La₅AlO₉ [R3] by rSCAN (remark: doubtful: it includes the strain energy of another functional's geometry) -> formation energy -3.65 eV per atom
MgHgF₄ [Cmmm] by DFT-LDA -> formation energy -2.52 eV per atom